With r²SCAN, we obtain for a Cu1 Lu1 Si1(11-20) slab (P6_3/mmc) (4.1 Å film) a surface formation energy of 1.7 J m-2. Calculations on BiSb2As5Te6 (Pm) with LDA (remark: doubtful: it relaxed to a cell whose proportions differ from the given one's by over 8%) yield a mean atomic volume of 27 Å³/atom. With MVS, we obtain for As5 Ca8 Se1 (I-4) a density of electronic states g(E) within roughly 0.4 eV on either side of the Fermi level of 0.489 states/eV per atom. With GGA-PBEsol, we obtain for Sn substituting for Ga in Sr4GaSi3 (Pmm2) (1 in 4) (remark: doubtful: the average over energy may be far from the value at the Fermi level itself, and can even change the other way) a density of electronic states g(E) within roughly 0.4 eV on either side of the Fermi level of 0.425 states/eV per atom. Calculations on Al1 Ga1 In4 Sb6 (C2) with TM yield a density of electronic states g(E) within roughly 0.4 eV on either side of the Fermi level of 0.405 states/eV per atom. Calculations on Hg2 S1 Se2 Sn4 Te3 (Pm) with HSE06 yield a mean atomic volume of 31 Å³/atom. Calculations on Br2 Cl1 Cr1 (C2/m) with LDA yield a net magnetic moment μ of 0.8 Bohr magnetons per atom. Calculations on a neutral Ti-on-vanadium antisite (Ti_V) in Hf2 S10 Ti1 V2 (P-3m1) (45-atom cell) with MVS yield a density of electronic states g(E) within roughly 0.4 eV on either side of the Fermi level of 0.284 states/eV per atom, a spin polarization near the Fermi level of 83.40 %, a net magnetic moment of the simulation cell (spin only) of 5.001 μB and a largest single-site spin moment (m_max) of 1.250 μB. With r²SCAN, we obtain for Hf1 P2 Sr1 (R3m) a mean atomic volume of 23 Å³/atom. With MACE-MPA-0 (machine-learned potential), we obtain for S3 Sc8 Se3 (C2/m) a formation energy per atom of -1.4 eV per atom. Calculations on a Cu1 La1 Pd1 Y1(110) slab (F-43m) (10.0 Å film) with HSE06 yield a work function of 2.8 eV. Calculations on Ca2 Cu1 O3 (Immm) with BEEF-vdW yield a density of electronic states g(E) within roughly 0.4 eV on either side of the Fermi level of 0.133 states/eV per atom. Calculations on layered LiMoO2 (R-3m) with PBEsol+DMFT yield a largest persistent d-electron local moment in the paramagnet of 0.122 μB, a largest equal-time local magnetic moment of any d shell of 1.622 μB and an effective mass enhancement of 1.162. Calculations on the (101) surface of La4RhPd (P4/mcc) (7.1 Å film) with WC yield a density of electronic states g(E) within roughly 0.2 eV on either side of the Fermi level of 1.290 states/eV per atom. With SG4, we obtain for Mo2 Rh1 Ti3 (P4/mmm) a mean atomic volume of 15 Å³/atom. With HSE06, we obtain for a Mg3 Pd1(11-20) slab (P6_3/mmc) (4.6 Å film) a calculated E_g of 0.0 eV.